Computed values

[rev-vdW-DF2] clean Ru(0001), band of the symmetric Ru-C stretch of CH3 bonded to three Ru (one mode per cell) at the reacting site after the step OMe* → O* + CH3* (earlier: OMe is adsorbed alone), slab model with a cell area of 1.0 nm² (remark: such values missed their lab check in r2SCAN+rVV10; the product may have lower forms): wave number (harmonic) = 385 cm^-1
[r2SCAN on HSE06 geometries] beta-Ga2O3 (C2/m), Li on Ga's site next to Ti on Ga's site, charge +1, spin 1, on the Ga site with 4 O at a mean 1.84 Å and the Ga site with 6 O at a mean 2.00 Å, about C1 symmetry, nucleus: Ga with 4 O at 1.82 to 1.89 Å, 4.73 Å from the atom with the most spin (remark: the isotropic part lacks core polarization; in a test radical the isotropic part was over 25% off the all-electron value): gallium-69 contact hyperfine constant = -39.7 MHz, axial hyperfine coupling constant b of ⁶⁹Ga (with A∥ = a + 2b) = 0.78 MHz
[optB86b-vdW on r2SCAN geometries] Ta5N6 (tantalum nitride) (P63/mcm), Sn_Ta, lowest-energy inequivalent site (remark: not checked against measurements): solution energy of Sn relative to bulk Sn and bulk Ta = 4.56 eV
[r2SCAN meta-GGA] amorphous Ga-Zn oxide (Ga:Zn = 1:5), Ga atom (bonded to 4 O; 3.21 Å from the defect) at interstitial H (charge +1; as a hydroxyl; nearest metals Zn at 2.4 Å, Zn at 2.5 Å, Zn at 2.5 Å, Zn at 2.6 Å and Zn at 2.8 Å) (remark: not checked against measurements; a learned potential made the glass; includes a lasting rearrangement of the glass; without the cell's charged background, about 0.2 eV higher per unit of positive charge; with the core hole its sign may differ): Ga 1s binding energy shift without final-state effects, relative to the Ga average in the defect-free film = -0.34 eV, ΔEB(Ga 1s, initial state) with respect to the same site in the defect-free cell = 0.00 eV